DFT results

Formula, Case, Theory, Remark, Result
O interstitial in amorphous In-Ga-Zn-O (In:Ga:Zn = 1:3:2), average over sites, HISS + transition-state theory with r2SCAN prefactors, a learned potential made the glass; not checked against measurements; it may sooner change its charge at most sites; a lower hop is often missed, "log₁₀(k/s⁻¹) for lowest-barrier transfer of the O–O bond to a new O pair, q = 0, 100 °C -10.9; log₁₀(k/s⁻¹) for lowest-barrier transfer of the O–O bond to a new O pair, q = 0, 250 °C -4.1; log₁₀(k/s⁻¹) for lowest-barrier transfer of the O–O bond to a new O pair, q = 0, 400 °C -0.3"
S-modified Mo(110) (7.2 S nm⁻² added to the bare surface), "recoil ejection of S from the surface, S recoil perpendicular to and away from the surface, site 0.01 Å below the outermost atom, 4 S–Mo surface bonds, cell area 0.84 nm², 0 K", r2SCAN molecular dynamics, not checked against measurements, estimated outward kinetic energy Ek retained by the sulfur atom after ejection by a recoil of 6.345 eV 0.16 eV; estimated outward kinetic energy Ek retained by the sulfur atom after ejection by a recoil of 8.582 eV 2.51 eV
zircon-type hafnium(IV) silicate, "indium interstitial, at the lowest point of the migration energy curve", DFT (PBEsol), a rival form or path lies close; not checked against measurements, "ΔV_rel (q = +1, EF = EV) 17.8 Å3; relaxation volume (charge state +1, electron reservoir at the CBM) 21.4 Å3"
"WO₂ adsorbed on the O-precovered (12.9 nm⁻²), Si-terminated (112) surface of tetragonal WSi₂", surface cell area 1.24 nm², RPBE//rev-vdW-DF2, "the same calculation in rev-vdW-DF2 missed its lab check on clean surfaces; the surface itself rearranges; the layer rearranges into a higher form than its reference, and a lower one may exist; may include a further rebuilding of the surface", E_ads (negative if bound) -2.95 eV